DFT results

PBE+D3 run on cubic SnO2(001) slab (Pa-3, No. 205), 7.7 Å slab finished: ionization potential = 7.41 eV [expt.: SnO2 (P42/mnm): ionisation energy = 7.9 eV (valence band maximum relative to vacuum)]
DFT (PBEsol) run on Ga3PAsSb(11-20) slab (P3m1, No. 156), 4.1 Å slab finished: ionization potential = 5.20 eV
PBEsol+D3 run on As2Se3 (P21/c, No. 14), 2D slab, 2 ML finished: ionization potential = 5.15 eV
r²SCAN+D3(BJ) run on BaCdSbF (P4/nmm), (100) surface, 9.3 Å film finished: ionization potential = 3.33 eV
MS2 run on LiF (Fm-3m), (001) surface, 9.8 Å film finished: ionization potential = 7.88 eV [expt.: LiF (Fm-3m): ionisation energy = 12 eV (approximate value, top of F 2p valence band)]
r2SCAN meta-GGA run on tetragonal ZrO2(100) slab, 14.3 Å slab (remark: doubtful: the cells may differ in a second way, such as a distortion that only some of them made, so their differences needn't come from the stated change) finished: ionization potential = 6.05 eV
HSE06@PBE run on MoW2S4Se2 (Cm, No. 8), 2D slab, 2 ML (remark: doubtful) finished: ionization potential = 5.77 eV
rev-vdW-DF2 run on SnTiSr2O6(100) slab (I4/m, No. 87), 11.2 Å slab finished: ionization potential = 6.50 eV
DFT (PBEsol) run on LaSi2NbO8 (I-4m2), (100) surface, 6.9 Å film finished: ionization potential = 7.21 eV
r²SCAN+rVV10 run on ordered Sn0.5Ge0.5SSe (Pm, No. 6), 2D slab, 1 ML (remark: doubtful) finished: ionization potential = 6.09 eV
SCAN run on cerussite (PbCO3) (Pnma), (010) surface, 7.9 Å film finished: ionization potential = 7.15 eV
HSE06 hybrid DFT run on Pb2SO, 2D slab finished: ionization potential = 4.74 eV
WC run on ScAsSeTe2, 2D slab (remark: doubtful) finished: ionization potential = 5.70 eV
HSE06@PBE run on Al2CO(11-20) slab (P-6m2, No. 187), 6.9 Å slab finished: ionization potential = 5.86 eV
DFT (PBE) run on β-Ge3N4(0001) slab, 6.2 Å slab finished: ionization potential = 6.18 eV
DFT-LDA run on Bi2Te3 (R-3m, No. 166), 2D slab, 1 ML finished: ionization potential = 5.40 eV [expt.: Bi2Te3 (R-3m): ionisation energy = 5.3 eV (photoemission threshold)]
DFT (PBE) run on YAl2N3 (P21/m), (100) surface, 11.1 Å film finished: ionization potential = 2.87 eV
LAK run on ordered GaP0.2As0.8(11-20) slab (R3m, No. 160), 7.9 Å slab finished: ionization potential = 5.34 eV
AM05 run on ordered Cd0.5Zn0.5Se(11-20) slab (R3m, No. 160), 6.2 Å slab finished: ionization potential = 5.68 eV
DFT-LDA run on ordered Mg0.8Zn0.2O(010) slab (Immm, No. 71), 8.4 Å slab finished: ionization potential = 5.23 eV
DFT (PBEsol) run on CdO (F-43m), (110) surface, 7.2 Å film finished: ionization potential = 5.76 eV
DFT-LDA run on In3P2As (P3m1), (11-20) surface, 8.3 Å film finished: ionization potential = 5.27 eV
DFT (PBEsol) run on ordered GaTe0.5S0.5, 2D slab (remark: doubtful) finished: ionization potential = 4.78 eV
HSE06 hybrid DFT run on ordered Hf0.5Ti0.5O2(010) slab (P21/m, No. 11), 5.8 Å slab finished: ionization potential = 8.68 eV
DFT (PBE) run on ordered Mg0.5Zn0.5O(100) slab (Pmn21, No. 31), 9.9 Å slab finished: ionization potential = 5.75 eV
vdW-DF-cx run on Bi2MnTe4 (R-3m, No. 166), 2D slab, 1 ML finished: ionization potential = 4.84 eV
HSE06@PBE run on InGa4P5 (Cm), (010) surface, 5.8 Å film finished: ionization potential = 5.79 eV
vdW-DF-cx run on ordered SnSe0.5S1.5 (P-3m1, No. 164), 2D slab, 1 ML finished: ionization potential = 6.47 eV
DFT-LDA run on 6R-PbI2 (R-3m), sheet, 2 layers finished: ionization potential = 6.56 eV
HSE06@PBE run on HfO2(100) slab (Pca21, No. 29), 7.8 Å slab finished: ionization potential = 8.48 eV
HSE06 hybrid DFT run on ordered ScIn0.5Ga0.5O3(10-10) slab (P-3m1, No. 164), 8.7 Å slab finished: ionization potential = 6.84 eV
DFT (PBE) run on CsI(001) slab (Fm-3m, No. 225), 11.7 Å slab finished: ionization potential = 5.11 eV [expt.: CsI (Pm-3m): ionisation energy = 6.4 eV (photoemission threshold)]